| Compound | Symmetry | Case | Functional | Remark | Result |
|---|---|---|---|---|---|
| hexagonal Fe₃Sn | - | W-on-Sn substitution, 1 in 6 | r2SCAN meta-GGA | - | density of states within about 0.4 eV of the Fermi level 0.655 states/eV per atom; spin polarisation near the Fermi level -36.63 %; net spin moment of the cell 46.09 μB; largest spin moment on one atom 2.779 μB |
| La₆CoZn₂ | P6̄2m | Cu-on-Zn substitution, 1 in 6 | DFT (PBEsol) | - | density of states within about 0.4 eV of the Fermi level 1.165 states/eV per atom |
| MgIn₂AlSn₂ | Ibam | - | DFT (PBEsol) | doubtful | density of states within about 0.4 eV of the Fermi level 0.348 states/eV per atom |
| Ti₂Rh | I4/mmm | Zn-on-Rh substitution, 1 in 9 | r2SCAN meta-GGA | - | density of states within about 0.4 eV of the Fermi level 0.590 states/eV per atom |
| Ta₂WMoC₄ | P3m1 | - | DFT-LDA | - | density of states within about 0.4 eV of the Fermi level 0.491 states/eV per atom |
| MgLaZn₂In | I4̄m2 | neutral Mg antisite on the Zn site, 25-atom cell | r²SCAN+SOC | - | density of states within about 0.4 eV of the Fermi level 0.509 states/eV per atom |
| Nb6AlGa | Pm-3 | - | DFT-LDA | - | density of states within about 0.4 eV of the Fermi level 1.206 states/eV per atom; energy of mixing from Nb3Al and Nb3Ga in the Pm-3n structure -2.957 meV/atom |
| NbMoSi₂C₄ | P3m1 | - | r²SCAN+SOC | - | density of states within about 0.4 eV of the Fermi level 0.443 states/eV per atom |
| MgSc₂Al₉ | P4/mmm | - | rVV10 | - | density of states within about 0.4 eV of the Fermi level 0.386 states/eV per atom |
| VMo2TaS8 | Pmm2 | neutral Mo vacancy (site 1 of 2), 24-atom cell | BEEF-vdW | - | density of states within about 0.4 eV of the Fermi level 0.510 states/eV per atom; spin polarisation near the Fermi level 4.64 %; net spin moment of the cell 0.809 μB; largest spin moment on one atom 0.421 μB |
| Ba₂Mg₃Si₄ | C2/m | Al-on-Mg substitution (site 2 of 3), 8.33% Al | HSE06 hybrid DFT | - | density of states within about 0.4 eV of the Fermi level 0.241 states/eV per atom |
| Ba₂TaNbO₆ | Fm3̄m | - | mBEEF | - | density of states within about 0.4 eV of the Fermi level 0.271 states/eV per atom |
| VMoPt₁₄ | P4/mmm | neutral H interstitial, 32-atom cell | DFT-LDA | - | density of states within about 0.4 eV of the Fermi level 0.981 states/eV per atom; spin polarisation near the Fermi level 5.19 %; net spin moment of the cell 0.566 μB; largest spin moment on one atom 0.406 μB |
| FePd₅Au₂ | I4/mmm | Mn-on-Fe substitution, 1 in 4 | DFT (PBEsol) | - | density of states within about 0.4 eV of the Fermi level 0.995 states/eV per atom; spin polarisation near the Fermi level 7.98 %; net spin moment of the cell 0.483 μB; largest spin moment on one atom 4.088 μB |
| Sr₂Pd₄Sn₃As | P4̄m2 | - | vdW-DF-cx | - | density of states within about 0.4 eV of the Fermi level 0.480 states/eV per atom |
| Mg₃Lu₃Ir₂Au | P6̄2m | - | r²SCAN-L | - | density of states within about 0.4 eV of the Fermi level 0.556 states/eV per atom |
| Nb₂Mo₆CN₇ | P3m1 | P-on-N substitution (site 6 of 7), 14.3% P | r2SCAN meta-GGA | - | density of states within about 0.4 eV of the Fermi level 0.351 states/eV per atom |
| LaCo₂SiP | I4mm | - | optB88-vdW | - | density of states within about 0.4 eV of the Fermi level 0.716 states/eV per atom; spin polarisation near the Fermi level 16.87 %; largest spin moment on one atom 0.554 μB |
| CaNiSi₂ | Cmcm | - | DFT-LDA | - | density of states within about 0.4 eV of the Fermi level 0.333 states/eV per atom |
| D024 TiPt₃ | P6₃/mmc | - | mBEEF | - | density of states within about 0.4 eV of the Fermi level 0.491 states/eV per atom |
| Ba₂IrO₄ | I4/mmm | K-on-Ba substitution, 1 in 10 | DFT (PBEsol) | - | density of states within about 0.4 eV of the Fermi level 0.482 states/eV per atom |
| Ta₂GaC MAX phase | - | Ni-on-Ga substitution, 1 in 8 | HSE06 hybrid DFT | - | density of states within about 0.4 eV of the Fermi level 0.307 states/eV per atom |
| AuAl | Pnma | Zn-on-Al substitution, 6.25% Zn | HISS | - | density of states within about 0.4 eV of the Fermi level 0.197 states/eV per atom |
| Ca₃LaTi₄O₁₂ | Pm | - | HISS | - | density of states within about 0.4 eV of the Fermi level 0.169 states/eV per atom |